Q: What does r²SCAN give for Sm2Ta2O7Cl2 (C2/m, No. 12)?
A: The mass per unit volume is 7.48 g/cm3 and the energy relative to competing phases is -14 meV per atom.

Q: What does r2SCAN+rVV10 give for Bi3SbS6 (P21/m, No. 11)?
A: The mass per unit volume is 6.02 g/cm3 and the atomisation energy per atom is 3.28 eV per atom.

Q: What does r²SCAN give for NbMoSi (P-62m, No. 189)?
A: The mass per unit volume is 7.81 g/cm3, the energy relative to competing phases is -29 meV per atom, the atomisation energy per atom is 6.16 eV per atom and the density of states at the Fermi level is 0.37 per eV per atom.

Q: What does r2SCAN+rVV10 give for BaMg2Ir2 (P4/nmm, No. 129)?
A: The mass per unit volume is 9.18 g/cm3, the atomisation energy per atom is 4.45 eV per atom and the density of states at the Fermi level is 0.452 per eV per atom.

Q: What does r2SCAN+rVV10 give for GdSc23PTe12S23 (Pm, No. 6)?
A: The mass per unit volume is 3.86 g/cm3 and the atomisation energy per atom is 5.31 eV per atom.

Q: What does r²SCAN give for PbGd15O24 (P-1, No. 2)?
A: The mass per unit volume is 7.74 g/cm3 and the atomisation energy per atom is 6.83 eV per atom.

Q: What does r²SCAN give for Ag5Al (P-62m)?
A: The mass per unit volume is 9.31 g/cm3, the energy relative to competing phases is 24 meV per atom, the atomisation energy per atom is 3.02 eV per atom and the density of states at the Fermi level is 0.23 per eV per atom.

Q: What does r²SCAN give for Ti3Pt2C2 (R-3m, No. 166)?
A: The mass per unit volume is 10.48 g/cm3, the energy relative to competing phases is 93 meV per atom, the atomisation energy per atom is 6.70 eV per atom and the density of states at the Fermi level is 0.38 per eV per atom.

Task: estimate the r2SCAN+rVV10 result for V10S21 (P-1, No. 2).
Answer: mass per unit volume 3.41 g/cm3, energy relative to competing phases 30 meV per atom, atomisation energy per atom 4.68 eV per atom and density of states at the Fermi level 0.19 per eV per atom

Q: What does r²SCAN give for beta-Y2Si2O7 (C2/m, No. 12)?
A: The mass per unit volume is 4.01 g/cm3, the energy relative to competing phases is -23 meV per atom and the atomisation energy per atom is 6.91 eV per atom.
Experiment gives it a density of 4.02 g/cm³ (β, theoretical (X-ray) density).

Task: estimate the r2SCAN+rVV10 result for Nb2Te3SeI4 (P1, No. 1).
Answer: mass per unit volume 5.83 g/cm3, energy relative to competing phases 26 meV per atom and atomisation energy per atom 3.49 eV per atom

Q: What does optB86b-vdW give for HfNI (Pmmn, No. 59)?
A: The mass per unit volume is 7.42 g/cm3 and the energy relative to competing phases is -104 meV per atom.

Task: estimate the r2SCAN+rVV10 result for KGa3F8 (P4/nmm, No. 129).
Answer: mass per unit volume 4.07 g/cm3, energy relative to competing phases 54 meV per atom and atomisation energy per atom 4.21 eV per atom

Task: estimate the r2SCAN+rVV10 result for K2ZnSnTe4 (I-42m, No. 121).
Answer: mass per unit volume 4.91 g/cm3 and atomisation energy per atom 2.88 eV per atom

Task: estimate the HSE result for ZnMn3Sc8O16 (P-4m2).
Answer: mass per unit volume 4.11 g/cm3

Task: estimate the r²SCAN result for NiAgAl2 (Fm-3m, No. 225).
Answer: mass per unit volume 6.62 g/cm3, atomisation energy per atom 3.93 eV per atom and density of states at the Fermi level 0.227 per eV per atom